First-principles data

1. MgAc2O4 (Cmce): DFT (PBEsol) lightest principal electron mass 0.47 m₀, heaviest principal electron mass 0.83 m₀, DOS effective mass of electrons mde 0.58 m₀, vertical energy gap from the conduction band edge to the next band up 1.59 eV, minimum energy separation to the next conduction band for states near the CBM 1.43 eV, smallest principal effective mass of holes 0.78 m₀